r2SCAN gives Ca3Pd2C12 in R-3m a density of 3.79 g/cm^3, a formation energy with respect to competing phases of 31 meV/atom, an atomisation energy per atom of 6.40 eV atom⁻¹ and a density of states at the Fermi level of 0.29 per eV per atom.
r2SCAN predicts that CoMn2 in I4/mmm, No. 139 has a density of 7.44 g/cm^3, an atomisation energy per atom of 3.94 eV atom⁻¹ and a density of states at the Fermi level of 0.15 per eV per atom.
r2SCAN gives V2FeO4 in Fd-3m, No. 227 a density of 5.01 g/cm^3. Experiment gives it a density of 4.86 g/cm³ (spinel, X-ray density).
r2SCAN gives CdPtZr6 in Pm-3, No. 200 a density of 8.41 g/cm^3, a formation energy with respect to competing phases of 34 meV/atom, an atomisation energy per atom of 5.44 eV atom⁻¹ and a density of states at the Fermi level of 1.18 per eV per atom.
r2SCAN predicts that Al2Se3O12 in P213, No. 198 has a density of 3.41 g/cm^3, a formation energy with respect to competing phases of 30 meV/atom and an atomisation energy per atom of 4.24 eV atom⁻¹. Measurements on Al2Se3O12 (rhombohedral, R-3) find a density of 3.56 g/cm³ (powder).
r2SCAN gives Ta4LaSrN8 in Amm2, No. 38 a density of 10.14 g/cm^3, an atomisation energy per atom of 6.79 eV atom⁻¹ and a density of states at the Fermi level of 0.072 per eV per atom.
r2SCAN+rVV10 gives BeZnMg2Te4 in Pmn21, No. 31 a density of 4.52 g/cm^3, a formation energy with respect to competing phases of 36 meV/atom and an atomisation energy per atom of 3.13 eV atom⁻¹.
r2SCAN+rVV10 predicts that V2Mo2O11 in Pmmn has a density of 4.25 g/cm^3, a formation energy with respect to competing phases of 34 meV/atom and an atomisation energy per atom of 5.80 eV atom⁻¹.
PBEsol predicts that BiBa2 in I4/mmm, No. 139 has a density of 6.23 g/cm^3, a formation energy with respect to competing phases of 16 meV/atom and a density of states at the Fermi level of 0.71 per eV per atom.
r2SCAN predicts that Ta2ZnO6 in P42/mnm, No. 136 has a density of 8.42 g/cm^3, a formation energy with respect to competing phases of 7 meV/atom and an atomisation energy per atom of 6.61 eV atom⁻¹.
r2SCAN gives NaInSeS in R3m a density of 4.61 g/cm^3, a formation energy with respect to competing phases of 9 meV/atom and an atomisation energy per atom of 3.29 eV atom⁻¹.
r2SCAN+rVV10 predicts that Zn6Ru9GeSb8 in Fm-3m, No. 225 has a density of 9.32 g/cm^3, a formation energy with respect to competing phases of -11 meV/atom, an atomisation energy per atom of 4.28 eV atom⁻¹ and a density of states at the Fermi level of 0.26 per eV per atom.